NbPtS2TeSe (space group No. 1) / BEEF-vdW (remark: doubtful: it includes the strain energy of another functional's geometry) / ΔE relative to the P1 ordered structure (80% unlike pairs): 17.89 meV atom⁻¹